{"formula": "InGa₃N₄", "sg": "P6₃mc", "case": "gap: G0W0, wavelength: 589, thickness: 500", "xc": "r²SCAN with spin-orbit coupling, by independent particles and with the shift to G0W0's gap", "spread in the absorption edge across light polarizations with SOC [eV]": 0.09, "optical absorption coefficient at 589 nm including spin-orbit coupling [per μm]": 0.00, "upper limit of solar power conversion efficiency (PCE) for a 500 nm film with SOC included [%]": 12.4, "high-frequency dielectric constant in the independent-particle approximation with spin-orbit coupling": 5.29}